unsupported 8-cation-layer (011) slab cleaved from ferroelectric o-ZrO₂ (Pca21), polar axis: c, adsorbates: none, face labels: as-cut polarization / LDA on r²SCAN+rVV10 geometries (remark: not checked against measurements) / bulk energy of the parent phase with respect to monoclinic P21/c bulk 40.1 meV per cation
a free-standing (101) film of 5 cation layers cut from tetragonal (P42/nmc) Hf0.5Zr0.5O2, indexed on a 3.6 × 3.6 × 5.2 Å cell, Hf and Zr in alternate planes, with 4 H2O taken up on each face per 45 Å² cell / r²SCAN on r²SCAN+rVV10 geometries (remark: not checked against measurements) / bulk energy of the parent phase with respect to monoclinic P21/c bulk 114.1 meV per cation
unsupported (111) nanosheet comprising 5 cationic layers of orthorhombic Pbcn-HfO₂, indexed with a = 4.9 Å, b = 5.7 Å, c = 5.2 Å, 2 × (O → NH) per 48 Å² on each surface / PBEsol on r²SCAN+rVV10 geometries (remark: not checked against measurements) / bulk energy of the parent phase with respect to monoclinic P21/c bulk 133.1 meV per cation